Calculated properties

GeSb2Te4 (R-3m), -1% uniaxial strain along [1-100] / LDA / volume 28.7 Å³ per atom
KTiOSe (Pmm2, orthorhombic), -0.75% biaxial strain in the (100) plane / PBEsol / volume 22.8 Å³ per atom